Simulation summary

Sc4SbS2 (space group Cmcm)
functional: PBEsol + SOC
λe-ph: 0.25
percentage of the electron-phonon coupling constant λ from the three lowest branches: 27 %
superconducting Tc: 0.00 K
superconducting critical temperature Tc (anisotropic calculation): 0.00 K
electronic specific heat coefficient γ including electron-phonon enhancement: 7.5 mJ/(K² mol of formula units)
N_↑(EF) + N_↓(EF): 0.37 per eV per atom

NiGe2 (space group Fm-3m)
functional: r²SCAN
λe-ph: 0.40
percentage of the electron-phonon coupling constant λ from the three lowest branches: 57 %
superconducting Tc: 0.24 K
superconducting critical temperature Tc (anisotropic calculation): 0.40 K
superconducting transition temperature from the McMillan formula: 0.28 K
Allen-Dynes superconducting critical temperature: 0.29 K

Zn2AuBaGe (space group I4mm)
functional: PBEsol + SOC
λe-ph: 0.43
percentage of the electron-phonon coupling constant λ from the three lowest branches: 42 %
superconducting Tc: 0.28 K
superconducting critical temperature Tc (anisotropic calculation): 0.30 K
superconducting transition temperature from the McMillan formula: 0.33 K
Allen-Dynes superconducting critical temperature: 0.34 K

3R-CaSi2
functional: r²SCAN
λe-ph: 0.14
percentage of the electron-phonon coupling constant λ from the three lowest branches: 27 %
superconducting Tc: 0.00 K
superconducting critical temperature Tc (anisotropic calculation): 0.00 K
electronic specific heat coefficient γ including electron-phonon enhancement: 2.2 mJ/(K² mol of formula units)
N_↑(EF) + N_↓(EF): 0.27 per eV per atom
measured: CaSi2 (α-ThSi2 type, I41/amd): superconducting temperature = 1.58 K (phase made at high pressure)

IrRuBaGe2 (space group I-4m2)
functional: PBEsol + SOC
λe-ph: 0.24
percentage of the electron-phonon coupling constant λ from the three lowest branches: 43 %
superconducting Tc: 0.00 K
superconducting critical temperature Tc (anisotropic calculation): 0.00 K
electronic specific heat coefficient γ including electron-phonon enhancement: 5.5 mJ/(K² mol of formula units)
N_↑(EF) + N_↓(EF): 0.38 per eV per atom

Rh2Sb (space group Pnma)
functional: PBEsol + SOC
λe-ph: 0.34
percentage of the electron-phonon coupling constant λ from the three lowest branches: 19 %
superconducting Tc: 0.00 K
superconducting critical temperature Tc (anisotropic calculation): 0.00 K
electronic specific heat coefficient γ including electron-phonon enhancement: 5.9 mJ/(K² mol of formula units)
N_↑(EF) + N_↓(EF): 0.62 per eV per atom

Pd8Co (space group I4/mmm)
functional: PBEsol
minority-spin electron-phonon coupling constant λ: 0.42
minority-spin transport electron-phonon coupling constant: 0.45

Zr2Mg (space group R-3m)
functional: r²SCAN
λe-ph: 0.54
percentage of the electron-phonon coupling constant λ from the three lowest branches: 79 %
superconducting Tc: 1.3 K
superconducting critical temperature Tc (anisotropic calculation): 1.3 K
superconducting transition temperature from the McMillan formula: 1.4 K
Allen-Dynes superconducting critical temperature: 1.5 K

Ni4Pr3Ge4 (space group Immm)
functional: r²SCAN
λe-ph: 0.65
percentage of the electron-phonon coupling constant λ from the three lowest branches: 22 %
critical temperature for superconductivity with the 4f electrons treated as nonmagnetic: 2.7 K
superconducting transition temperature from an anisotropic calculation without 4f moments: 3.2 K
McMillan Tc neglecting 4f magnetic moments: 3.0 K
Allen–Dynes Tc neglecting 4f magnetic moments: 3.1 K

Ta4Nb4Ru (space group I4/mmm)
functional: r²SCAN
λe-ph: 0.79
percentage of the electron-phonon coupling constant λ from the three lowest branches: 26 %
superconducting Tc: 5.5 K
superconducting critical temperature Tc (anisotropic calculation): 5.7 K
superconducting transition temperature from the McMillan formula: 6.0 K
Allen-Dynes superconducting critical temperature: 6.2 K

Al5InLa5 (space group P-6m2)
functional: r²SCAN
λe-ph: 0.49
percentage of the electron-phonon coupling constant λ from the three lowest branches: 22 %
superconducting Tc: 0.74 K
superconducting critical temperature Tc (anisotropic calculation): 0.71 K
superconducting transition temperature from the McMillan formula: 0.87 K
Allen-Dynes superconducting critical temperature: 0.89 K

Zn2IrNi (space group P4/mmm)
functional: PBEsol + SOC
λe-ph: 0.13
percentage of the electron-phonon coupling constant λ from the three lowest branches: 56 %
superconducting Tc: 0.00 K
superconducting critical temperature Tc (anisotropic calculation): 0.00 K
electronic specific heat coefficient γ including electron-phonon enhancement: 3.3 mJ/(K² mol of formula units)
N_↑(EF) + N_↓(EF): 0.31 per eV per atom

SnNi2Mg (space group Fm-3m)
functional: PBEsol + SOC
λe-ph: 0.31
percentage of the electron-phonon coupling constant λ from the three lowest branches: 54 %
superconducting Tc: 0.00 K
superconducting critical temperature Tc (anisotropic calculation): 0.00 K
electronic specific heat coefficient γ including electron-phonon enhancement: 6.0 mJ/(K² mol of formula units)
N_↑(EF) + N_↓(EF): 0.48 per eV per atom

NiHoGe3 (space group Cmmm)
functional: r²SCAN
λe-ph: 0.46
percentage of the electron-phonon coupling constant λ from the three lowest branches: 17 %
critical temperature for superconductivity with the 4f electrons treated as nonmagnetic: 0.58 K
superconducting transition temperature from an anisotropic calculation without 4f moments: 0.88 K
McMillan Tc neglecting 4f magnetic moments: 0.66 K
Allen–Dynes Tc neglecting 4f magnetic moments: 0.67 K

Heusler InTiCu2
functional: r²SCAN
λe-ph: 0.28
percentage of the electron-phonon coupling constant λ from the three lowest branches: 46 %
superconducting Tc: 0.00 K
superconducting critical temperature Tc (anisotropic calculation): 0.00 K
electronic specific heat coefficient γ including electron-phonon enhancement: 5.5 mJ/(K² mol of formula units)
N_↑(EF) + N_↓(EF): 0.46 per eV per atom

Ni2SrSi (space group Pmmn)
functional: r²SCAN
λe-ph: 0.16
percentage of the electron-phonon coupling constant λ from the three lowest branches: 14 %
superconducting Tc: 0.00 K
superconducting critical temperature Tc (anisotropic calculation): 0.00 K
electronic specific heat coefficient γ including electron-phonon enhancement: 3.7 mJ/(K² mol of formula units)
N_↑(EF) + N_↓(EF): 0.33 per eV per atom

Mo2NiB2 (space group Immm)
functional: r²SCAN
λe-ph: 0.25
percentage of the electron-phonon coupling constant λ from the three lowest branches: 31 %
superconducting Tc: 0.00 K
superconducting critical temperature Tc (anisotropic calculation): 0.00 K
electronic specific heat coefficient γ including electron-phonon enhancement: 4.8 mJ/(K² mol of formula units)
N_↑(EF) + N_↓(EF): 0.32 per eV per atom

AgCu3 (space group P4/nmm)
functional: r²SCAN
λe-ph: 0.16
percentage of the electron-phonon coupling constant λ from the three lowest branches: 27 %
superconducting Tc: 0.00 K
superconducting critical temperature Tc (anisotropic calculation): 0.00 K
electronic specific heat coefficient γ including electron-phonon enhancement: 3.0 mJ/(K² mol of formula units)
N_↑(EF) + N_↓(EF): 0.28 per eV per atom

Ti2Sc2N3 (space group C2/m)
functional: r²SCAN
λe-ph: 0.34
percentage of the electron-phonon coupling constant λ from the three lowest branches: 19 %
superconducting Tc: 0.16 K
superconducting critical temperature Tc (anisotropic calculation): 1.1 K
superconducting transition temperature from the McMillan formula: 0.19 K
Allen-Dynes superconducting critical temperature: 0.19 K

tetradymite-type Hf2PTe2
functional: PBEsol + SOC
λe-ph: 0.37
percentage of the electron-phonon coupling constant λ from the three lowest branches: 31 %
superconducting Tc: 0.12 K
superconducting critical temperature Tc (anisotropic calculation): 0.14 K
superconducting transition temperature from the McMillan formula: 0.14 K
Allen-Dynes superconducting critical temperature: 0.14 K

Cu3Si (space group Imm2)
functional: r²SCAN
λe-ph: 0.29
percentage of the electron-phonon coupling constant λ from the three lowest branches: 38 %
superconducting Tc: 0.00 K
superconducting critical temperature Tc (anisotropic calculation): 0.00 K
electronic specific heat coefficient γ including electron-phonon enhancement: 2.9 mJ/(K² mol of formula units)
N_↑(EF) + N_↓(EF): 0.24 per eV per atom

Rh3Co (space group Pm-3m)
functional: PBEsol
minority-spin electron-phonon coupling constant λ: 0.45
minority-spin transport electron-phonon coupling constant: 0.49

L12 PtNi3
functional: PBEsol
minority-spin electron-phonon coupling constant λ: 0.42
minority-spin transport electron-phonon coupling constant: 0.50

Ta4N5 (space group I4/m)
functional: PBEsol + SOC
λe-ph: 0.70
percentage of the electron-phonon coupling constant λ from the three lowest branches: 30 %
superconducting Tc: 5.3 K
superconducting critical temperature Tc (anisotropic calculation): 5.6 K
superconducting transition temperature from the McMillan formula: 6.1 K
Allen-Dynes superconducting critical temperature: 6.3 K